Calculated properties

Zr4Ni8AlGaSb2 in C2/m by HISS (remark: doubtful: it includes the strain energy of another functional's geometry) → mixing energy relative to Zr2Ni4GaSb and Zr2Ni4AlSb in the P-3m1 structure -0.507 meV atom⁻¹